DFT results

DFT-LDA predicts that Hf2Au [I4/mmm] (+3% biaxial strain in the (001) plane) has a density of states within about 0.2 eV of the Fermi level of 0.480 states/eV per atom and a mean Fermi velocity of 3.971 10⁵ m/s.

PBE0 predicts that Ga1 In1 P1 Sb1 [R3m] has a theoretical band gap of 1.36 eV.